DFT results

| formula | symmetry | system | method | density of states within about 0.4 eV of the Fermi level [states/eV per atom] |
|---|---|---|---|---|
| A15 Mo3Al | Pm-3n, no. 223 | tin at the aluminum position, 1 in 8 | DFT (PBEsol) | 0.461 |